Simulation summary

With DFT (r2SCAN), we obtain for PtRu₂U [P4/mmm] a net spin moment of 0.0 μB/atom. With DFT (r2SCAN), we obtain for Mg₃Y₇Ge₈ [P2₁] a compression modulus of 76 GPa. With r2SCAN+U, we obtain for VBa₃O₆ [Cmc2₁] a compression modulus of 51 GPa. Calculations on Ga4Al2O9 [P-3c1] with DFT (r2SCAN) yield a crystal density of 5.69 g/cm^3, a formation energy ΔE_cp relative to the most competing phases of 19 meV/atom and a cohesive energy of the solid of 5.39 eV atom⁻¹.